DFT results

compound  space group  case  theory  computed lowest direct band-gap energy E_dir [eV]
InAl2Se3 (indium aluminum selenide)  C2/m  constrained to the InAl2Te3 lattice  rVV10  0.728